With PBEsol, we obtain for tetragonal NbTi3P2 [I4mm] (remark: doubtful: the average over energy may be far from the value at the Fermi level itself, and can even change the other way) a DOS near EF (about ±0.2 eV) of 0.645 states/eV per atom.
With HSE06, we obtain for cubic ZrMnIrGe [F-43m] a bulk modulus B of 214 GPa.
Calculations on rhombohedral Fe2Ir2Pd3 [R3m] with MACE-MPA-0 (machine-learned potential) yield a C44 of 67.18 GPa, a Voigt-Reuss-Hill Poisson ratio ν_VRH of 0.312, a polycrystalline longitudinal sound velocity of 4.825 km s⁻¹, a vt (polycrystal) of 2.523 km s⁻¹ and a Debye temperature derived from elastic moduli of 346.6 K.
With SCAN0, we obtain for YBiCu2Te4 [P2/m] a computed band gap of 2.57 eV.
Calculations on trigonal TiW2CrN4 [P3m1] with optPBE-vdW yield a DOS near EF (about ±0.4 eV) of 0.545 states/eV per atom.
Calculations on tetragonal Ba2Au4CuGe3 [P-4m2] with PBEsol yield an enthalpy of formation of -0.50 eV/atom.
With LAK, we obtain for Ge7Si2C3 [P3m1] an enthalpy of formation of 0.56 eV/atom.
With PBEsol, we obtain for In5AlGa2PAs7 [Pm] (-1.5% biaxial strain in the (100) plane) an E(ε) − E(0) of 4.429 meV/atom and an average of the two in-plane principal stresses (tension taken as positive) of -1.834 GPa.